We ran DFT-r2SCAN on hexagonal AlNi2Sr (P6_3/mmc, No. 194) and found that its plasma energy is 4.77 eV, its vF,rms is 5.28 ×10⁵ m/s, its ρλ is 12.0 ×10⁻¹⁶ Ω m², its minimum plasma frequency is 2.09 eV, its ωp,max is 5.65 eV and its ρλ along the most favorable axis is 8.69 ×10⁻¹⁶ Ω m².

When orthorhombic Sc5Zr (Amm2, No. 38) is calculated with DFT-r2SCAN, the plasma energy is 2.06 eV, the vF,rms is 1.90 ×10⁵ m/s, the ρλ is 23.1 ×10⁻¹⁶ Ω m², the minimum plasma frequency is 1.38 eV, the ωp,max is 2.42 eV and the ρλ along the most favorable axis is 16.7 ×10⁻¹⁶ Ω m².

When Hf2PdAl3 (P63/mmc) is calculated with DFT-r2SCAN, the plasma energy is 3.53 eV, the vF,rms is 3.69 ×10⁵ m/s, the ρλ is 15.8 ×10⁻¹⁶ Ω m², the minimum plasma frequency is 2.98 eV, the ωp,max is 4.43 eV and the ρλ along the most favorable axis is 10.3 ×10⁻¹⁶ Ω m².

We ran DFT-r2SCAN on orthorhombic Co2Si2Sr (Cmcm, No. 63) and found that its plasma energy is 0.48 eV, its vF,rms is 1.73 ×10⁵ m/s, its ρλ is 412 ×10⁻¹⁶ Ω m², its minimum plasma frequency is 0.39 eV, its ωp,max is 0.58 eV and its ρλ along the most favorable axis is 265 ×10⁻¹⁶ Ω m².

We ran DFT-r2SCAN on tetragonal Al4Ru5Si (P4/mmm, No. 123) and found that its plasma energy is 6.91 eV, its vF,rms is 6.00 ×10⁵ m/s, its ρλ is 7.19 ×10⁻¹⁶ Ω m², its minimum plasma frequency is 6.04 eV, its ωp,max is 7.31 eV and its ρλ along the most favorable axis is 6.48 ×10⁻¹⁶ Ω m².

When tetragonal CrMnP2Sr (I-4m2, No. 119) is calculated with DFT-r2SCAN, the plasma energy is 2.14 eV, the vF,rms is 3.75 ×10⁵ m/s, the ρλ is 40.5 ×10⁻¹⁶ Ω m², the minimum plasma frequency is 0.75 eV, the ωp,max is 2.56 eV and the ρλ along the most favorable axis is 28.3 ×10⁻¹⁶ Ω m².

When cubic IrRh6Ti (Fm-3m, No. 225) is calculated with DFT-r2SCAN, the plasma energy is 7.27 eV, the vF,rms is 5.91 ×10⁵ m/s and the ρλ is 5.84 ×10⁻¹⁶ Ω m².